1. RbVF4 (#123): r²SCAN+U volume 16.3 Å³/atom
2. NaUO3(OH) (R3m): r²SCAN+rVV10 volume 11.2 Å³/atom
3. K2VAsO5 (#11): r²SCAN calculated minimum direct band gap 3.31 eV
4. LiBaSb (#187): r²SCAN net magnetic moment μ 0.00 μB/atom
5. KTi2F6 (#129): r²SCAN density ρ 3.08 g/cm^3, energy above the convex hull of competing phases 30 meV/atom, cohesive energy per atom 5.13 eV per atom
6. BaThO3 (I4/mmm): HSE calculated minimum direct band gap 5.09 eV
7. ErGa2 (#191): GGA-PBE shear modulus 46.7 GPa, elastic modulus 116 GPa
8. Mg4Ni6SiP (#166): GGA-PBEsol calculated energy band gap 0.00 eV
9. Cs3Zn2CoF9 (#166): r²SCAN+U (remark: the magnetic order is undecided) largest atomic magnetic moment 2.63 μ_B, Js 0.14 T, energy change from FM to the most stable non-FM ordering 0.0 meV per magnetic atom
10. Na2PtBr6 (P-31m): r²SCAN+rVV10 net magnetic moment μ 0.00 μB/atom
11. HgIrTe2Cl (#7): r²SCAN+rVV10 density ρ 9.47 g/cm^3, cohesive energy per atom 3.40 eV per atom
12. Ag2HfF6 (P-3m1): HSE net magnetic moment μ 0.00 μB/atom
13. MnIrBe2 (Fm-3m): r²SCAN net magnetic moment μ 0.00 μB/atom
14. CoB (Pm-3m): GGA-PBE ΔHf -0.12 eV per atom
15. CsRbH2 (#166): r²SCAN+rVV10 density ρ 3.20 g/cm^3, energy above the convex hull of competing phases 7 meV/atom, cohesive energy per atom 1.85 eV per atom
16. MgAl2S4 (#160): r²SCAN ΔHf -1.35 eV per atom